Simulation summary

symmetric Σ17 (530)[001] tilt boundary in bcc Mo with W atoms at the interface, with 1.15 solute atoms per square nanometre by RPBE (remark: the same calculation in r2SCAN missed its lab check; the solute's site lies off the boundary plane) → segregation energy at the most favorable segregation site, referenced to the lowest-energy bulk Mo site (negative means segregation is favorable) 0.03 eV